DFT results

r²SCAN+rVV10 run on a shorted capacitor of polar (Pca21) HfO2 (001) between O-ended IrO2(100) electrodes, 8 cation planes thick, rutile IrO2 strained to fit the film, abrupt single-domain model, polarization counted from cubic fluorite, polarized from bottom to top, with one O moved from the film's outermost layer into the electrode at the top interface, one per 79 Å², neutral cell (remark: not checked against measurements; the electrode is strained by up to 5.1%; the film became distorted at an interface) finished: distance from the emptied site to the nearest O (after relaxation) = 2.39 Å, distance from the emptied site to the nearest Ir (after relaxation) = 1.53 Å, distance from the emptied site to the nearest Hf (after relaxation) = 1.52 Å, distance from the moved O to the nearest O (after relaxation) = 1.42 Å, distance from the moved O to the nearest Ir (after relaxation) = 1.87 Å